PBEsol (partly with r2SCAN force constants) + T-matrix and Boltzmann transport run on 4H-carborundum (space group P63mc, No. 186), Au_C, 4H polytype, C(h) site, q = +3, no phonon-carrier scattering, directionally averaged (remark: the same calculation in r2SCAN missed its lab check on dopants that give free carriers; the defect's scattering is probably a little low; rough, as it's largely extrapolated to long waves; from a small supercell, whose images affect the defect strongly) finished: lattice thermal conductivity κL (300 K, 1e21 defects/cm³) = 27.7 W/(m·K)